Calculated properties

At the transition-state theory on PBEsol level, one Al adatom at the triangular-microfaceted B step of the Pt(111) surface (remark: the same calculation in r2SCAN+rVV10 missed its lab check on barriers) shows a k_terrace per path for hopping (T = 25 °C) of 1.9e+08 s⁻¹, a k_terrace per path for hopping (T = 100 °C) of 1.4e+09 s⁻¹, a k_terrace per path for hopping (T = 250 °C) of 1.4e+10 s⁻¹ and a k_terrace per path for hopping (T = 400 °C) of 5.1e+10 s⁻¹. According to transition-state theory on PBEsol with r²SCAN+rVV10's prefactor, a single Mo adatom at a densely packed step edge of Ag(100) (remark: the same calculation in r2SCAN+rVV10 missed its lab check on barriers; the adatom is metastable, as it's lower once it enters or rearranges the surface) has a k_terrace per path for hopping (T = 25 °C) of 170 s⁻¹, a k_terrace per path for hopping (T = 100 °C) of 19000 s⁻¹, a k_terrace per path for hopping (T = 250 °C) of 4e+06 s⁻¹ and a k_terrace per path for hopping (T = 400 °C) of 8e+07 s⁻¹. At the transition-state theory on RPBE with r²SCAN+rVV10's prefactor level, a single Zr adatom at an A step (with a square microfacet) of Re(0001) (remark: the same calculation in r2SCAN+rVV10 missed its lab check on barriers) shows a k_terrace per path for hopping (T = 25 °C) of 1.6e+10 s⁻¹ and a k_terrace per path for hopping (T = 100 °C) of 4.2e+10 s⁻¹. According to transition-state theory on RPBE with PBEsol's prefactor, a single V adatom at a close-packed step of V(110) (remark: the same calculation in r2SCAN+rVV10 missed its lab check on barriers; functionals disagree on its spin) has a k_terrace per path for hopping (T = 25 °C) of 2.4e+10 s⁻¹ and a k_terrace per path for hopping (T = 100 °C) of 6.1e+10 s⁻¹. At the transition-state theory on r²SCAN+rVV10 level, a single Ir adatom at a B step (with a triangular microfacet), with Ge in every second site of its edge, of Ir(111) (remark: this method missed its lab check on barriers; the adatom is metastable, as it's lower once it enters or rearranges the surface; the added element's arrangement is assumed) shows a k_terrace per path for hopping (T = 25 °C) of 8.3e+06 s⁻¹. At the transition-state theory on r²SCAN+rVV10 with PBEsol's prefactor level, one Ti adatom at the triangular-microfaceted B step of the Pd(111) surface (remark: this method missed its lab check on barriers; the adatom is metastable, as it's lower once it enters or rearranges the surface; the slab's magnetism may be an artefact; only a scale, as the barrier is under 3 kT) shows a k_terrace per path for hopping (T = 250 °C) of 4e+11 s⁻¹ and a k_terrace per path for hopping (T = 400 °C) of 6.7e+11 s⁻¹. At the transition-state theory on PBEsol level, one Zr adatom at the triangular-microfaceted B step of the Rh(111) surface (remark: the same calculation in r2SCAN+rVV10 missed its lab check on barriers) shows a k_terrace per path for hopping (T = 25 °C) of 2.5e+07 s⁻¹, a k_terrace per path for hopping (T = 100 °C) of 2.5e+08 s⁻¹, a k_terrace per path for hopping (T = 250 °C) of 3.4e+09 s⁻¹ and a k_terrace per path for hopping (T = 400 °C) of 1.4e+10 s⁻¹. According to transition-state theory on RPBE with r²SCAN+rVV10's prefactor, a single Cr adatom at an A step (with a square microfacet) of Au(111) (remark: the same calculation in r2SCAN+rVV10 missed its lab check on barriers; only a scale, as the barrier is under 3 kT) has a k_terrace per path for hopping (T = 100 °C) of 6.1e+10 s⁻¹, a k_terrace per path for hopping (T = 250 °C) of 1.4e+11 s⁻¹ and a k_terrace per path for hopping (T = 400 °C) of 2.3e+11 s⁻¹. According to transition-state theory on PBEsol with r²SCAN+rVV10's prefactor, a single Zr adatom at a densely packed step edge of W(110) (remark: the same calculation in r2SCAN+rVV10 missed its lab check on barriers) has a k_terrace per path for hopping (T = 25 °C) of 27000 s⁻¹, a k_terrace per path for hopping (T = 100 °C) of 1e+06 s⁻¹, a k_terrace per path for hopping (T = 250 °C) of 6.4e+07 s⁻¹ and a k_terrace per path for hopping (T = 400 °C) of 6.4e+08 s⁻¹. At the transition-state theory on RPBE level, a single Ti adatom at an A step (with a square microfacet) of Co(0001) (remark: the same calculation in r2SCAN+rVV10 missed its lab check on barriers) shows a k_terrace per path for hopping (T = 25 °C) of 5.4e+09 s⁻¹, a k_terrace per path for hopping (T = 100 °C) of 1.9e+10 s⁻¹ and a k_terrace per path for hopping (T = 250 °C) of 7.6e+10 s⁻¹. According to transition-state theory on r²SCAN+rVV10, one Zr adatom at the triangular-microfaceted B step of the Al(111) surface (remark: this method missed its lab check on barriers; the adatom is metastable, as it's lower once it enters or rearranges the surface; the prefactor is assumed, and may be tenfold off) has a k_terrace per path for hopping (T = 25 °C) of 1.7e+08 s⁻¹, a k_terrace per path for hopping (T = 100 °C) of 1.1e+09 s⁻¹, a k_terrace per path for hopping (T = 250 °C) of 9.6e+09 s⁻¹ and a k_terrace per path for hopping (T = 400 °C) of 3.2e+10 s⁻¹. According to transition-state theory on PBEsol with r²SCAN+rVV10's prefactor, a single Mg adatom at a B-type step on Mg(0001) (remark: the same calculation in r2SCAN+rVV10 missed its lab check on barriers; only a scale, as the barrier is under 3 kT) has a k_terrace per path for hopping (T = 25 °C) of 1e+12 s⁻¹, a k_terrace per path for hopping (T = 100 °C) of 1.1e+12 s⁻¹, a k_terrace per path for hopping (T = 250 °C) of 1.3e+12 s⁻¹ and a k_terrace per path for hopping (T = 400 °C) of 1.3e+12 s⁻¹.